First-principles data

Crystal & Space group & Case & Theory & Remark & Result \\
\hline
NbPd₂ intermetallic & Immm, orthorhombic & substitutional Bi impurity at the Nb site (Bi_Nb), site fraction 1/9 & PET-OMAD-S (machine-learned potential) & - & substitutional energy 1.36 eV \\
Rb4PtAs2 & R-3m & - & PBEsol & - & average DOS within approximately ±0.2 eV of the Fermi level 0.907 states/eV per atom; Voigt–Reuss–Hill shear modulus 7.15 GPa; VRH-averaged elastic modulus E 18.58 GPa; second-order elastic constant C11 26.60 GPa; second-order elastic constant C12 12.49 GPa; second-order elastic constant C13 7.17 GPa \\
palladium nickel silicide (PdNi₂Si₂) & P4/mbm, tetragonal & neutral Si vacancy (V_Si), vs. pure elements, 30 atoms/cell & PBEsol & - & formation energy E_f 1.64 eV \\
chromium iron gallium nitride (Cr₂FeGaN) & P4/mmm, tetragonal & - & r²SCAN & doubtful: the cell may not be fully relaxed & cell length a 3.890 Å; unit-cell edge length c 3.907 Å \\